First-principles data

AgB<sub>2</sub>LiS<sub>4</sub> (I-4, no. 82), applied [110]–[001] shear of +3.38% by hybrid DFT (HSE06) → electron effective mass m* 0.42 m0